DD-PBE0 on HSE06 geometries predicts that Al on Ti's site next to F on O's site in rutile TiO2 (P42/mnm) (charge -1, spin 1/2, about C1 symmetry, nucleus: Ti with 6 O at 1.88 to 2.06 Å, 2.89 Å from the atom with the most spin) has a spin density integrated over the atom's Voronoi cell of 0.100 electrons.